Simulation summary

Crystal; System; Method; Remark; ¹⁷O quadrupolar coupling constant C_Q [MHz]; Quadrupolar asymmetry parameter ηQ
amorphous InGaZnO4 of low density (5.53 g/cm³); "O atom (bonded to 3 In and 1 Zn; 3.68 Å from the defect) at interstitial H (charge -1; as a hydroxyl; nearest metals Ga at 2.4 Å, In at 2.6 Å, In at 2.8 Å, Ga at 2.8 Å and In at 2.8 Å)"; r2SCAN; "such values missed their lab check; a learned potential made the glass; the structure isn't a minimum in HSE06; metals trap two of the electrons, and in HSE06 such forms are almost never as stable as charge +1; includes a lasting rearrangement of the glass; the sign means little, as η is near 1"; 3.90; 0.97